{"formula": "bare Si0.5Ge0.5(100), with buckled dimers (p(2×2))", "case": "recoil ejection of Si from the surface, kick along the outward normal to the Si atom, which has 3 Si-Ge and 1 Si-Si bonds to the surface and lies 1.55 Å below the highest atom, 1.22 nm² cell at 0 K, one trajectory after a recoil of 9.686 eV", "xc": "r²SCAN molecular dynamics", "spin moment inside the atomic spheres of the silicon at 61.34 fs [Bohr magnetons]": 0.33, "spin moment inside the atomic spheres of the silicon at 75.01 fs [Bohr magnetons]": 0.42, "spin moment inside the atomic spheres of the silicon at 94.04 fs [Bohr magnetons]": 0.51, "spin moment inside the atomic spheres of the silicon at 116.33 fs [Bohr magnetons]": 0.55}
{"formula": "zirconium silicide ZrSi2", "sg": "Cmcm", "case": "freestanding [001]-oriented nanowire, 0.93 nm in diameter,, 15 atoms per repeat, as Zr5Si10", "xc": "r2SCAN meta-GGA", "fractional coordination loss 1 − ⟨Z⟩/Z_bulk of the ideal cut (neighbors within 3.27 Å) [%]": 28, "fraction of atoms with CN < CN_bulk in the ideal bulk-truncated structure [%]": 73}